Simulation summary

A Mg$_\text{Si}$-N$_\text{C}$ pair in 4H-carborundum (4H polytype, charge 0, spin 1/2, on the hexagonal site of C and the quasi-cubic site of Si, about C1 symmetry, nucleus: C with 4 Si at 1.88 to 1.90 Å, 2.88 Å from the atom with the most spin, the lower in isotropic coupling's size of 2 such) was studied in PBEsol on HSE06 geometries, where its isotropic ¹³C hyperfine coupling a equals 7.52 MHz, its axial ¹³C hyperfine coupling b (A∥ = a + 2b) equals 6.03 MHz and its net spin on the atom (in its Voronoi cell) equals 0.056 electrons.